{"formula": "ordered Hg0.5Cd0.5Te", "sg": "R3m, #160", "xc": "r2SCAN meta-GGA", "K_0 [GPa]": 40}
{"formula": "BiLa2NaSeTe", "sg": "P-3m1, #164", "xc": "rev-vdW-DF2", "magnetic moment per atom [Bohr magnetons per atom]": 0.00}
{"formula": "BeGa2GeN4", "sg": "Pmn2_1, #31", "xc": "Boltzmann equation in r2SCAN", "relative coherence contribution to the lattice thermal conductivity at 300 K (BTE, r2SCAN) [%]": 0.24, "lattice thermal conductivity anisotropy ratio κ_max/κ_min at 300 K (BTE, r2SCAN)": 1.08, "r2SCAN BTE phonon thermal conductivity κ_ph in the direction of poorest heat conduction at 300 K [W/mK]": 62.58, "r2SCAN Boltzmann-equation mean phonon linewidth relative to frequency at 300 K [%]": 0.30, "average κ_L (r2SCAN, 300 K) [W/mK]": 65.9}
{"formula": "Ni2P2Sm", "sg": "I4/mmm, #139", "case": "(102) surface plane, treated as non-magnetic", "xc": "r2SCAN meta-GGA", "surface energy σ [J/m²]": 1.21}